Computed values

| Formula | Space group | Case | Functional | Remark | Result | experiment |
|---|---|---|---|---|---|---|
| beta-mercurous molybdate | P2₁/c | +0.8% uniaxial strain along [001] | LDA | doubtful | m_e* 0.98 m0 | - |
| h-magnesium oxide | - | started as P63/mmc | PBEsol | - | formation energy -2.7 eV atom⁻¹ | MgO (fcc, Fm-3m): formation enthalpy = -143.84 kcal/mol (298 K) |